DFT results

- orthorhombic dinickel silicide (Pnma, orthorhombic), solute Mg atoms, element-rich limits at μi = μi(pure element) or where a vacancy formation energy reaches zero, other compounds neglected: RPBE on r2SCAN geometries (remark: the same calculation in r2SCAN missed its lab check) equilibrium activation energy for diffusion by the Ni vacancy mechanism, relative to its most stable site (Ni-rich limit) 3.95 eV, activation energy for Ni-vacancy-mediated diffusion at equilibrium under Si-rich conditions, referenced to the most stable site 1.51 eV